DFT-r2SCAN gives B2 Fe5 Nb1 Ti2 in P4/mbm an unscreened Drude plasma frequency ħω_p of 1.97 eV, a minimum unscreened ħω_p over polarizations of 1.79 eV, a ħω of the lowest plasmon of 16.86 eV, an absorptance averaged over the solar spectrum in the opaque limit of 43 %, a T_vis of a 10 nm film of 11 % and a bandwidth of hyperbolic dispersion of 0.00 eV.

DFT-r2SCAN predicts that VFe2Co in P4/mmm has an unscreened Drude plasma frequency ħω_p of 4.86 eV, a minimum unscreened ħω_p over polarizations of 4.30 eV, a ħω of the lowest plasmon of 15.73 eV, an absorptance averaged over the solar spectrum in the opaque limit of 43 %, a T_vis of a 10 nm film of 18 % and a bandwidth of hyperbolic dispersion of 0.00 eV.

DFT-r2SCAN gives Ge2 Hf1 Zn2 in Cmcm an unscreened Drude plasma frequency ħω_p of 3.96 eV, a minimum unscreened ħω_p over polarizations of 3.03 eV, a ħω of the lowest plasmon of 16.97 eV, an absorptance averaged over the solar spectrum in the opaque limit of 38 %, a T_vis of a 10 nm film of 13 % and a bandwidth of hyperbolic dispersion of 0.00 eV.

DFT-r2SCAN gives Co5 Nb1 in F-43m an unscreened Drude plasma frequency ħω_p of 3.06 eV, a ħω of the lowest plasmon of 9.73 eV, a −Re(ε)/Im(ε) at a wavelength of 633 nm of 0.10, an absorptance averaged over the solar spectrum in the opaque limit of 36 %, a T_vis of a 10 nm film of 19 % and a mean imaginary part of the interband dielectric function from 800 to 2500 nm of 65.

r²SCAN+rVV10 predicts that Ba1 Pd2 Sb2 in P21/m has an unscreened Drude plasma frequency ħω_p of 4.00 eV, a minimum unscreened ħω_p over polarizations of 1.88 eV, a ħω of the lowest plasmon of 12.06 eV, a −Re(ε)/Im(ε) at a wavelength of 633 nm of 0.54, an absorptance averaged over the solar spectrum in the opaque limit of 42 % and a T_vis of a 10 nm film of 55 %.

DFT-r2SCAN gives B3 Pt7 Rh1 in Cm an unscreened Drude plasma frequency ħω_p of 5.11 eV, a minimum unscreened ħω_p over polarizations of 4.48 eV, a ħω of the lowest plasmon of 22.79 eV, a −Re(ε)/Im(ε) at a wavelength of 633 nm of 0.28, an absorptance averaged over the solar spectrum in the opaque limit of 35 % and a T_vis of a 10 nm film of 25 %.

DFT-r2SCAN gives Ag6 In1 Mg2 in P42/mnm an unscreened Drude plasma frequency ħω_p of 6.89 eV, a ħω of the lowest plasmon of 7.89 eV, a −Re(ε)/Im(ε) at a wavelength of 633 nm of 1.2, an absorptance averaged over the solar spectrum in the opaque limit of 18 %, a T_vis of a 10 nm film of 31 % and a bandwidth of hyperbolic dispersion of 0.00 eV.

DFT-r2SCAN gives ScNb2B4 in Immm an unscreened Drude plasma frequency ħω_p of 4.58 eV, a minimum unscreened ħω_p over polarizations of 3.40 eV, a ħω of the lowest plasmon of 21.78 eV, an absorptance averaged over the solar spectrum in the opaque limit of 47 %, a T_vis of a 10 nm film of 24 % and a bandwidth of hyperbolic dispersion of 0.00 eV.

DFT-r2SCAN predicts that Nb1 Ta2 V1 in P4/mmm has an unscreened Drude plasma frequency ħω_p of 5.39 eV, a minimum unscreened ħω_p over polarizations of 4.75 eV, a ħω of the lowest plasmon of 14.20 eV, a −Re(ε)/Im(ε) at a wavelength of 633 nm of 0.12, an absorptance averaged over the solar spectrum in the opaque limit of 35 % and a T_vis of a 10 nm film of 24 %.

DFT-r2SCAN gives Ag1 Sr2 Zn1 in P4/mmm an unscreened Drude plasma frequency ħω_p of 5.06 eV, a minimum unscreened ħω_p over polarizations of 4.99 eV, a ħω of the lowest plasmon of 7.19 eV, a −Re(ε)/Im(ε) at a wavelength of 633 nm of 0.82, an absorptance averaged over the solar spectrum in the opaque limit of 34 % and a T_vis of a 10 nm film of 51 %.

DFT-r2SCAN gives Ag1 Al2 Ga1 Sc4 in R-3m an unscreened Drude plasma frequency ħω_p of 3.21 eV, a ħω of the lowest plasmon of 13.54 eV, an absorptance averaged over the solar spectrum in the opaque limit of 47 %, a T_vis of a 10 nm film of 24 %, a bandwidth of hyperbolic dispersion of 0.00 eV and a mean imaginary part of the interband dielectric function from 800 to 2500 nm of 20.

DFT-r2SCAN gives Al2 Mg9 Sr1 in I41/amd an unscreened Drude plasma frequency ħω_p of 3.32 eV, a minimum unscreened ħω_p over polarizations of 3.09 eV, a ħω of the lowest plasmon of 11.02 eV, a −Re(ε)/Im(ε) at a wavelength of 633 nm of 1.0, an absorptance averaged over the solar spectrum in the opaque limit of 22 % and a T_vis of a 10 nm film of 17 %.

DFT-r2SCAN predicts that Mg4 Rh1 in I4/m has an unscreened Drude plasma frequency ħω_p of 4.85 eV, a minimum unscreened ħω_p over polarizations of 4.01 eV, a ħω of the lowest plasmon of 11.23 eV, a −Re(ε)/Im(ε) at a wavelength of 633 nm of 0.11, an absorptance averaged over the solar spectrum in the opaque limit of 36 % and a T_vis of a 10 nm film of 23 %.

DFT-r2SCAN predicts that Y2ScAg6 in C2/m has an unscreened Drude plasma frequency ħω_p of 3.18 eV, a minimum unscreened ħω_p over polarizations of 2.95 eV, a ħω of the lowest plasmon of 10.56 eV, a −Re(ε)/Im(ε) at a wavelength of 633 nm of 0.26, an absorptance averaged over the solar spectrum in the opaque limit of 44 % and a T_vis of a 10 nm film of 38 %.

DFT-r2SCAN predicts that Bi2 Pd3 Sr1 in C2/m has an unscreened Drude plasma frequency ħω_p of 3.81 eV, a minimum unscreened ħω_p over polarizations of 2.91 eV, a ħω of the lowest plasmon of 11.04 eV, a −Re(ε)/Im(ε) at a wavelength of 633 nm of 0.11, an absorptance averaged over the solar spectrum in the opaque limit of 44 % and a T_vis of a 10 nm film of 33 %.

DFT-r2SCAN predicts that IrNb4S8 in P63/mmc has an unscreened Drude plasma frequency ħω_p of 1.73 eV, a minimum unscreened ħω_p over polarizations of 1.64 eV, a ħω of the lowest plasmon of 22.01 eV, an absorptance averaged over the solar spectrum in the opaque limit of 61 %, a T_vis of a 10 nm film of 34 % and a bandwidth of hyperbolic dispersion of 0.00 eV.

DFT-r2SCAN gives Au1 Ge1 Pd5 in P4/mmm an unscreened Drude plasma frequency ħω_p of 5.53 eV, a minimum unscreened ħω_p over polarizations of 4.83 eV, a −Re(ε)/Im(ε) at a wavelength of 633 nm of 0.45, an absorptance averaged over the solar spectrum in the opaque limit of 36 %, a T_vis of a 10 nm film of 30 % and a bandwidth of hyperbolic dispersion of 0.00 eV.

DFT-r2SCAN predicts that Ag1 Al6 La1 in P4/mmm has an unscreened Drude plasma frequency ħω_p of 3.87 eV, a minimum unscreened ħω_p over polarizations of 3.05 eV, a ħω of the lowest plasmon of 13.10 eV, an absorptance averaged over the solar spectrum in the opaque limit of 38 %, a T_vis of a 10 nm film of 16 % and a bandwidth of hyperbolic dispersion of 0.00 eV.

DFT-r2SCAN predicts that Mg2Si in P4/nmm has an unscreened Drude plasma frequency ħω_p of 3.92 eV, a minimum unscreened ħω_p over polarizations of 2.89 eV, a ħω of the lowest plasmon of 0.99 eV, a width of the transparent region above the plasmon frequency of 0.00 eV, an absorptance averaged over the solar spectrum in the opaque limit of 50 % and a T_vis of a 10 nm film of 12 %.

DFT-r2SCAN predicts that MoFeRh2 in I4/mmm has an unscreened Drude plasma frequency ħω_p of 5.99 eV, a minimum unscreened ħω_p over polarizations of 5.86 eV, a ħω of the lowest plasmon of 9.46 eV, an absorptance averaged over the solar spectrum in the opaque limit of 35 %, a T_vis of a 10 nm film of 10 % and a bandwidth of hyperbolic dispersion of 0.00 eV.

DFT-r2SCAN gives W2Mo3 in I4/mmm an unscreened Drude plasma frequency ħω_p of 7.80 eV, a minimum unscreened ħω_p over polarizations of 7.66 eV, a ħω of the lowest plasmon of 10.62 eV, an absorptance averaged over the solar spectrum in the opaque limit of 36 %, a T_vis of a 10 nm film of 16 % and a bandwidth of hyperbolic dispersion of 0.00 eV.

DFT-r2SCAN gives Al1 Au6 Cu2 in P42/mnm an unscreened Drude plasma frequency ħω_p of 6.77 eV, a minimum unscreened ħω_p over polarizations of 6.32 eV, a −Re(ε)/Im(ε) at a wavelength of 633 nm of 2.2, an absorptance averaged over the solar spectrum in the opaque limit of 22 %, a T_vis of a 10 nm film of 45 % and a bandwidth of hyperbolic dispersion of 0.00 eV.

DFT-r2SCAN predicts that Cu6AuSn in P-6m2 has an unscreened Drude plasma frequency ħω_p of 6.32 eV, a minimum unscreened ħω_p over polarizations of 5.75 eV, a ħω of the lowest plasmon of 11.71 eV, a −Re(ε)/Im(ε) at a wavelength of 633 nm of 1.8, an absorptance averaged over the solar spectrum in the opaque limit of 24 % and a T_vis of a 10 nm film of 35 %.

DFT-r2SCAN gives Ca2 In3 in Fdd2 an unscreened Drude plasma frequency ħω_p of 3.18 eV, a minimum unscreened ħω_p over polarizations of 2.81 eV, a ħω of the lowest plasmon of 11.13 eV, a −Re(ε)/Im(ε) at a wavelength of 633 nm of 0.67, an absorptance averaged over the solar spectrum in the opaque limit of 35 % and a T_vis of a 10 nm film of 27 %.

DFT-r2SCAN gives Ge1 N1 Sc3 in P4/mbm an unscreened Drude plasma frequency ħω_p of 3.08 eV, a ħω of the lowest plasmon of 15.38 eV, an absorptance averaged over the solar spectrum in the opaque limit of 56 %, a T_vis of a 10 nm film of 41 %, a bandwidth of hyperbolic dispersion of 0.00 eV and a mean imaginary part of the interband dielectric function from 800 to 2500 nm of 18.

DFT-r2SCAN gives As2 Ba1 Pd1 Pt1 in I4/mmm an unscreened Drude plasma frequency ħω_p of 3.88 eV, a minimum unscreened ħω_p over polarizations of 1.92 eV, a ħω of the lowest plasmon of 12.80 eV, a −Re(ε)/Im(ε) at a wavelength of 633 nm of 0.07, an absorptance averaged over the solar spectrum in the opaque limit of 46 % and a T_vis of a 10 nm film of 37 %.

DFT-r2SCAN gives As1 Ni1 Zr2 in P21/m an unscreened Drude plasma frequency ħω_p of 2.97 eV, a minimum unscreened ħω_p over polarizations of 1.90 eV, a ħω of the lowest plasmon of 17.71 eV, an absorptance averaged over the solar spectrum in the opaque limit of 49 %, a T_vis of a 10 nm film of 32 % and a bandwidth of hyperbolic dispersion of 0.00 eV.

DFT-r2SCAN predicts that C1 Y3 Zn1 in Pm-3m has an unscreened Drude plasma frequency ħω_p of 2.01 eV, a ħω of the lowest plasmon of 10.36 eV, an absorptance averaged over the solar spectrum in the opaque limit of 56 %, a T_vis of a 10 nm film of 27 % and a mean imaginary part of the interband dielectric function from 800 to 2500 nm of 16.

DFT-r2SCAN predicts that Co1 Hf1 Si3 in Cmmm has an unscreened Drude plasma frequency ħω_p of 3.79 eV, a minimum unscreened ħω_p over polarizations of 2.19 eV, a ħω of the lowest plasmon of 19.78 eV, an absorptance averaged over the solar spectrum in the opaque limit of 48 %, a T_vis of a 10 nm film of 23 % and a bandwidth of hyperbolic dispersion of 0.00 eV.

DFT-r2SCAN gives Nb2 Rh1 Zr2 in I4/mmm an unscreened Drude plasma frequency ħω_p of 4.61 eV, a minimum unscreened ħω_p over polarizations of 3.06 eV, a ħω of the lowest plasmon of 10.98 eV, a −Re(ε)/Im(ε) at a wavelength of 633 nm of 0.23, an absorptance averaged over the solar spectrum in the opaque limit of 35 % and a T_vis of a 10 nm film of 18 %.

DFT-r2SCAN predicts that Ag4 Ca1 Mg2 Zn1 in R-3m has an unscreened Drude plasma frequency ħω_p of 6.49 eV, a minimum unscreened ħω_p over polarizations of 5.93 eV, a ħω of the lowest plasmon of 8.64 eV, a −Re(ε)/Im(ε) at a wavelength of 633 nm of 1.5, an absorptance averaged over the solar spectrum in the opaque limit of 20 % and a T_vis of a 10 nm film of 39 %.

DFT-r2SCAN predicts that Ga12 In1 Zn6 in R-3m has an unscreened Drude plasma frequency ħω_p of 6.49 eV, a minimum unscreened ħω_p over polarizations of 5.94 eV, a ħω of the lowest plasmon of 13.13 eV, a −Re(ε)/Im(ε) at a wavelength of 633 nm of 2.0, an absorptance averaged over the solar spectrum in the opaque limit of 12 % and a T_vis of a 10 nm film of 11 %.